Computed values

amorphous InGaZnO4 quenched at 3 K/ps, O atom (bonded to 2 In and 2 Ga; 3.84 Å from the defect) at interstitial H (charge -1; as a hydroxyl; nearest metals Ga at 2.4 Å, Ga at 2.5 Å, Zn at 2.5 Å, Ga at 2.6 Å and In at 2.7 Å) by r2SCAN meta-GGA (remark: such values missed their lab check; a learned potential made the glass; metals trap two of the electrons, and in HSE06 such forms are almost never as stable as charge +1; includes a lasting rearrangement of the glass) -> C_Q(¹⁷O) -3.38 MHz, EFG asymmetry parameter η 0.81